Computed values

| crystal | symmetry | method | N(EF) [per eV per atom] |
|---|---|---|---|
| La2MgSb2 | P4/mbm | r²SCAN+rVV10 | 0.14 |
| Ca2MnPt4Si3 | P-4m2 | r2SCAN | 0.40 |
| Ag4Au3Zn | Immm | r2SCAN | 0.27 |
| GaSn2 | C2/m | r2SCAN | 0.49 |
| ScCu2Ge2 | P4/nmm | r2SCAN | 0.30 |
| La2NiPd | P21/m | r2SCAN | 0.75 |
| HfZrC | C2/m | r2SCAN | 0.60 |
| TiNbAuGa | Pmmm | r2SCAN | 0.53 |
| CaLaInSn | Pmmm | r2SCAN | 0.42 |
| AgBiGeTe3 | Imm2 | r²SCAN+rVV10 | 0.033 |
| Y5RhAg4 | P4/mmm | r2SCAN | 0.63 |
| SmCo12B6 | R-3m | r2SCAN | 0.56 |